Simulation summary

formula; case; functional; remark; result
gaseous MoF5Cl; name: chloropentafluoromolybdenum; binary-encounter-Bethe (BEB) theory on Hartree-Fock orbitals with an ωB97M-V threshold; "not checked against measurements; Hartree-Fock's electronic state may differ from DFT's"; "electron-impact ionisation rate coefficient for Maxwellian electrons at kT = 2 eV 4.4e-17 m³/s; electron-impact ionisation rate coefficient for Maxwellian electrons at kT = 3 eV 5.7e-16 m³/s; electron-impact ionisation rate coefficient for Maxwellian electrons at kT = 5 eV 5.7e-15 m³/s; electron-impact ionisation rate coefficient for Maxwellian electrons at kT = 10 eV 4.3e-14 m³/s"
AlN(0001) with three NH2 and one NH3 per four surface Al atoms; reaction NH2* + aniline → NHPh* + NH3, supercell area 1.00 nm², p_gas = 10 Pa; transition-state theory on r2SCAN+rVV10; "this method missed its lab check on sticking probabilities; a higher saddle may lie on the way; the polar slab has an unscreened field; the saddle may be that of another motion"; "Arrhenius activation energy for reaction from the adsorbed state (250 °C) 1.91 eV; log10 of the prefactor of the reaction from the adsorbed state in s⁻¹ at 250 °C 12.0; log10 of the first-order rate constant for reaction of the adsorbed species, in s⁻¹, at 250 °C -6.4; log10 of the reverse rate constant in s⁻¹ at 250 °C 2.7; log10 of the reactive uptake coefficient at 250 °C -17.8"